{"formula": "Sm2GeO5", "sg": "Pnma", "xc": "HSE06", "HSE06 BTE lattice thermal conductivity κL in the best-conducting direction at 300 K [W/(m·K)]": 7.24}
{"formula": "MgSb2Te2Se2", "sg": "R-3m, rhombohedral", "case": "temperature: 300, bands: hse06, carriers: electrons, doping: 19", "xc": "r²SCAN's bands fitted to HSE06's (with spin-orbit coupling)", "Eg used (HSE06+SOC) [eV]": 0.44}
{"formula": "LaFeGe2O7", "sg": "P21/c, monoclinic", "xc": "r²SCAN+U", "net magnetization [Bohr magnetons per atom]": 0.00}
{"formula": "La6RhO12", "sg": "R-3", "xc": "r²SCAN", "V/N [Å³ per atom]": 16.0}
{"formula": "In2C3Te3", "sg": "P-3m1, trigonal", "xc": "r²SCAN+rVV10", "bulk modulus B [GPa]": 47}
{"formula": "Ba3GeO4", "sg": "Pmn21, orthorhombic", "xc": "a calculation of effective masses (r²SCAN on HSE06's structure, without spin-orbit coupling)", "energy separation between the highest and second-highest valence bands at the VBM k-point [eV]": 0.00}
{"formula": "BaSnIr2O6", "sg": "R-3, rhombohedral", "case": "temperature: 300", "xc": "Boltzmann equation in the hybrid HSE06", "average lattice thermal conductivity at 300 K from the Boltzmann transport equation (HSE06) [W/(m·K)]": 16.63, "κL along the lowest-κL direction (HSE06, 300 K) [W/(m·K)]": 4.25, "ratio of the largest to the smallest principal lattice thermal conductivity at 300 K calculated with the HSE06 hybrid functional": 5.4, "mode-averaged phonon linewidth normalized by frequency at 300 K with the HSE06 hybrid functional [%]": 0.7, "relative coherence contribution to the lattice thermal conductivity at 300 K (BTE, HSE06) [%]": 1.27}
{"formula": "TlCuO2", "sg": "R-3m", "xc": "r²SCAN+U", "G [GPa]": 21, "modulus of elasticity [GPa]": 60}